First-principles data

* amorphous indium-gallium oxide (1:1 In:Ga), O atom (bonded to 1 In and 2 Ga; 3.05 Å from the defect) at an O vacancy (charge 0; the missing O was bonded to 1 In and 2 Ga; nearest metals Ga at 1.4 Å, In at 1.9 Å, Ga at 2.2 Å, In at 3.6 Å and Ga at 3.7 Å): LAK on r2SCAN geometries (remark: such values missed their lab check; a learned potential made the glass) C_Q (e²qQ/h) of ¹⁷O 4.89 MHz
* amorphous InGaZnO_x (In/Ga/Zn molar ratio 1/2/1), O atom (bonded to 1 In, 1 Ga and 3 Zn; 2.93 Å from the defect) at interstitial H (charge -1; as H on metal; nearest metals Zn at 1.6 Å, Zn at 1.8 Å, Zn at 2.9 Å, In at 3.3 Å and Ga at 3.5 Å): HSE06 on r2SCAN geometries (remark: such values missed their lab check; a learned potential made the glass; usually not the lowest form at this charge; includes a lasting rearrangement of the glass) C_Q (e²qQ/h) of ¹⁷O 1.18 MHz
* amorphous InGaZnO4 of low density (4.75 g/cm³), O atom (bonded to 2 In and 1 Ga; 3.92 Å from the defect) at an O vacancy (charge +2; the missing O was bonded to 3 In and 1 Ga; nearest metals In at 2.0 Å, In at 2.2 Å, Ga at 2.4 Å, In at 2.8 Å and Zn at 3.6 Å): LAK on r2SCAN geometries (remark: such values missed their lab check; a learned potential made the glass; includes a lasting rearrangement of the glass) C_Q (e²qQ/h) of ¹⁷O 4.75 MHz
* amorphous gallium-zinc oxide (2:1 Ga:Zn), O atom (bonded to 2 Ga and 1 Zn; 2.60 Å from the defect) at interstitial H (charge -1; as a hydroxyl; nearest metals Ga at 2.4 Å, Ga at 2.5 Å, Ga at 2.6 Å, Ga at 2.8 Å and Zn at 3.0 Å): HSE06 on r2SCAN geometries (remark: such values missed their lab check; a learned potential made the glass; metals trap two of the electrons; includes a lasting rearrangement of the glass) C_Q (e²qQ/h) of ¹⁷O 5.49 MHz
* amorphous gallium-zinc oxide (1:1 Ga:Zn), O atom (bonded to 2 Ga and 1 Zn; 3.06 Å from the defect) at an O vacancy (charge 0; the missing O was bonded to 2 Ga and 1 Zn; nearest metals Ga at 1.5 Å, Ga at 1.6 Å, Zn at 2.3 Å, Zn at 3.3 Å and Ga at 3.6 Å): HSE06 on r2SCAN geometries (remark: such values missed their lab check; a learned potential made the glass) C_Q (e²qQ/h) of ¹⁷O 4.49 MHz
* amorphous Ga-Zn oxide (Ga:Zn = 5:1), O atom (bonded to 3 Ga; 3.03 Å from the defect) at interstitial H (charge -1; as a hydroxyl; nearest metals Ga at 2.4 Å, Ga at 2.5 Å, Ga at 2.6 Å, Ga at 3.1 Å and Ga at 3.2 Å): LAK on r2SCAN geometries (remark: such values missed their lab check; a learned potential made the glass; metals trap two of the electrons; includes a lasting rearrangement of the glass) C_Q (e²qQ/h) of ¹⁷O 4.21 MHz
* amorphous InGaZnO_x (In/Ga/Zn molar ratio 2/3/1), O atom (bonded to 2 In and 1 Ga; 2.01 Å from the defect) at interstitial H (charge +1; as a hydroxyl; nearest metals Ga at 2.3 Å, Ga at 2.6 Å, In at 2.6 Å, In at 3.0 Å and Ga at 3.0 Å): HSE06 on r2SCAN geometries (remark: such values missed their lab check; a learned potential made the glass) C_Q (e²qQ/h) of ¹⁷O 5.50 MHz
* amorphous indium-gallium oxide (2:1 In:Ga), O atom (bonded to 2 In and 1 Ga; 3.35 Å from the defect) at two interstitial H from a split H2 (charge 0; as one H on metal and a hydroxyl; the metals nearest to either H are In at 1.8 Å, Ga at 2.6 Å, In at 2.7 Å, In at 2.7 Å and In at 2.8 Å): r2SCAN (remark: such values missed their lab check; a learned potential made the glass) C_Q (e²qQ/h) of ¹⁷O 3.48 MHz, quadrupolar asymmetry parameter η_Q 0.30
* amorphous InGaZnO_x (In/Ga/Zn molar ratio 4/1/1), O atom (bonded to 3 In and 1 Zn; 3.39 Å from the defect) at interstitial H (charge +1; as a hydroxyl; nearest metals In at 2.5 Å, In at 2.6 Å, In at 2.6 Å, In at 2.7 Å and Ga at 2.8 Å): HSE06 on r2SCAN geometries (remark: such values missed their lab check; a learned potential made the glass) C_Q (e²qQ/h) of ¹⁷O 1.86 MHz
* amorphous indium-gallium oxide (1:2 In:Ga), O atom (bonded to 3 Ga; 3.06 Å from the defect) at interstitial H (charge -1; as a hydroxyl; nearest metals Ga at 2.4 Å, Ga at 2.5 Å, Ga at 2.5 Å, In at 2.9 Å and Ga at 3.2 Å): r2SCAN (remark: such values missed their lab check; a learned potential made the glass; metals trap two of the electrons, and in HSE06 such forms are almost never as stable as charge +1) C_Q (e²qQ/h) of ¹⁷O 5.46 MHz, quadrupolar asymmetry parameter η_Q 0.66
* Ga2O3 in the amorphous phase, O atom (bonded to 3 Ga at 1.84 to 1.91 Å), sample 7, generated by quenching, no defect introduced: HSE06 on r2SCAN geometries (remark: such values missed their lab check; a learned potential made the glass) C_Q (e²qQ/h) of ¹⁷O 5.45 MHz
* amorphous InGaZnO_x (In/Ga/Zn molar ratio 3/2/1), O atom (bonded to 2 In, 1 Ga and 1 Zn; to 1 In, 1 Ga and 1 Zn without the defect; 3.86 Å from the defect) at an O vacancy (charge +2; the missing O was bonded to 1 In, 1 Ga and 1 Zn; nearest metals In at 2.2 Å, Ga at 2.5 Å, Zn at 2.7 Å, Zn at 2.7 Å and In at 3.5 Å): r2SCAN (remark: such values missed their lab check; a learned potential made the glass) C_Q (e²qQ/h) of ¹⁷O -3.80 MHz, quadrupolar asymmetry parameter η_Q 0.55